DFT results

With HSE, we obtain for the neutral indium self-interstitial (In_i) in BaInTeO6 (No. 149) (27-atom cell, chemical potentials of the pure elements) (remark: doubtful: it includes the strain energy of another functional's geometry) an energy of formation of -8.81 eV.

With DFT-LDA, we obtain for a neutral Te vacancy in La3Bi2Te (P-3m1) (24-atom cell, from the pure elements) (remark: doubtful: it includes the strain energy of another functional's geometry) an energy of formation of 4.53 eV.

Calculations on a neutral vacancy on the silicon sublattice (V_Si) (4-fold site) in RhSi2 (No. 64) (48-atom host supercell, Si-rich regime) with r²SCAN (remark: doubtful) yield an energy of formation of 1.72 eV.

Calculations on a neutral Mn-on-Ni antisite (site 2 of 5) in MnNi14As (P4/mmm) (32-atom cell, from the pure elements) with SOGGA11 (remark: doubtful: it includes the strain energy of another functional's geometry) yield an energy of formation of -0.13 eV.

With HSE, we obtain for a neutral vacancy on the cesium sublattice (V_Cs) in Cs2RhF4Cl2 (No. 139) (36-atom cell, chemical potentials of the pure elements) (remark: doubtful: it includes the strain energy of another functional's geometry) an energy of formation of 6.03 eV.

With TPSS, we obtain for a neutral vacancy on the magnesium sublattice (V_Mg) (next to 8 Mg) in D03 Mg3Y (32-atom host supercell, Y-rich regime) (remark: doubtful: it includes the strain energy of another functional's geometry) an energy of formation of 1.78 eV.

With HSE, we obtain for a neutral vacancy on the zirconium sublattice (V_Zr) in Zr2S (No. 194) (24-atom host supercell, S-rich regime) (remark: doubtful: it includes the strain energy of another functional's geometry) an energy of formation of 1.53 eV.

With PET-OMat-S (machine-learned potential), we obtain for a neutral N vacancy (site 1 of 3) in Ti6N5 (C2/m) (33-atom cell, N-rich) an energy of formation of 3.37 eV.